First-principles data

When Yb2Cr2C3 in C2/m is calculated with r2SCAN, the K0 is 127 GPa.